Relaxed structures from a DFT study of the reaction Ti(CH3)Cl3* + H* → TiCl3* + CH4* on Al-terminated γ-TiAl(110) precovered with 8.8 H per nm²

They can include metastable forms and reference structures, such as a clean host or a free molecule. Learned potentials proposed many of the starting structures, and made any amorphous part.

A slab (Al48H12Ti36), relaxed in rev-vdW-DF2 with the first 48 atoms held:
96
Lattice="12.1905 0 0 -4.0635 11.2331 0 0 0 27.5" pbc="T T F"
Al 0 1.404 6
Al 4.064 1.404 6
Al 8.127 1.404 6
Al 0 4.212 6
Al 4.064 4.212 6
Al 8.127 4.212 6
Al 0 7.021 6
Al 4.064 7.021 6
Al 8.127 7.021 6
Al 0 9.829 6
Al 4.064 9.829 6
Al 8.127 9.829 6
Ti 2.032 0 7.404
Ti 6.095 0 7.404
Ti 10.159 0 7.404
Ti 2.032 2.808 7.404
Ti 6.095 2.808 7.404
Ti 10.159 2.808 7.404
Ti -2.032 5.617 7.404
Ti 2.032 5.617 7.404
Ti 6.095 5.617 7.404
Ti -2.032 8.425 7.404
Ti 2.032 8.425 7.404
Ti 6.095 8.425 7.404
Al 0 1.404 8.808
Al 4.064 1.404 8.808
Al 8.127 1.404 8.808
Al 0 4.212 8.808
Al 4.064 4.212 8.808
Al 8.127 4.212 8.808
Al 0 7.021 8.808
Al 4.064 7.021 8.808
Al 8.127 7.021 8.808
Al 0 9.829 8.808
Al 4.064 9.829 8.808
Al 8.127 9.829 8.808
Ti 2.032 0 10.212
Ti 6.095 0 10.212
Ti 10.159 0 10.212
Ti 2.032 2.808 10.212
Ti 6.095 2.808 10.212
Ti 10.159 2.808 10.212
Ti -2.032 5.617 10.212
Ti 2.032 5.617 10.212
Ti 6.095 5.617 10.212
Ti -2.032 8.425 10.212
Ti 2.032 8.425 10.212
Ti 6.095 8.425 10.212
Al -0.03 1.405 11.601
Al 4.061 1.39 11.636
Al 8.161 1.419 11.602
Al 0.014 4.234 11.607
Al 4.056 4.173 11.609
Al 8.126 4.234 11.611
Al 0.032 7.035 11.622
Al 4.055 7.005 11.584
Al 8.105 7.02 11.624
Al 0.014 9.838 11.63
Al 4.071 9.836 11.588
Al 8.107 9.809 11.607
Ti 10.169 2.886 13.045
Ti -2.024 5.669 13.046
Ti 6.102 11.2 13.045
Ti 6.191 0.014 13.059
Ti 1.942 2.78 13.072
Ti 6.149 2.798 13.055
Ti 2.113 5.611 13.089
Ti 5.965 5.6 13.072
Ti -2.029 8.437 13.051
Ti 2.156 8.424 13.085
Ti 5.973 8.381 13.069
Ti -2.115 11.216 13.062
Al 4.068 1.362 14.288
H 6.464 1.415 14.34
Al 4.086 4.091 14.327
H 6.251 4.206 14.347
Al 0.032 4.275 14.335
Al 8.154 4.28 14.319
H 10.351 4.278 14.331
Al 8.1 7.016 14.298
H -1.866 7.051 14.348
Al 0.053 7.068 14.317
H 5.996 9.796 14.331
Al 8.065 9.761 14.324
Al 0.028 9.859 14.299
Al -0.17 1.407 14.375
H 1.665 1.377 14.355
Al 8.302 1.438 14.366
H 2.209 4.185 14.356
H 2.28 7.015 14.368
H 5.93 6.992 14.373
H -2.218 9.819 14.358
H 2.167 9.842 14.359
Al 4.091 9.857 14.355
Al 4.088 6.986 14.766
H 4.074 6.991 16.372
